crystal; symmetry; functional; result
B6 Ba1 Co12; R3̄m, No. 166; DFT (r2SCAN); "magnetization 0.61 T; P(EF) -9 %"
Ag2 Ba5 O1 Pt1; Cmc2₁, No. 36; DFT (r2SCAN); "Ba 5p orbital occupancy per atom 5.9; occupied Ba 5p band centre relative to EF -14.13 eV; Pt 5d orbital occupancy per atom 9.5; occupied Pt 5d band centre relative to EF -2.97 eV; Ag 4d orbital occupancy per atom 9.9; occupied Ag 4d band centre relative to EF -4.83 eV"
Bi1 Zr7; Fm3̄m, No. 225; DFT (r2SCAN); "4d-projected local density of states at the Fermi level per eV per zirconium atom 1.25; 6s-projected local density of states at the Fermi level per eV per bismuth atom 0.029; 6p-projected local density of states at the Fermi level per eV per bismuth atom 0.12"
F6 Rb3 Yb1; P2₁/c, No. 14; DFT (r2SCAN); "size of the spin moment per ytterbium atom with spin-orbit interaction included 0.89 Bohr magnetons; spin contribution to the total magnetic moment with SOC 0.92 μB per formula unit"